r2SCAN predicts that SiC₃ (Cm) has a ΔE_mix vs. C2/m Si and C2/m C of 458.2 meV/atom.